Computed values

With HISS+SOC, we obtain for Te2AsPCl2 [Pm] (remark: doubtful: it includes the strain energy of another functional's geometry) a mixing enthalpy with respect to P3m1 TeAsCl and P3m1 TePCl of -45.64 meV per atom.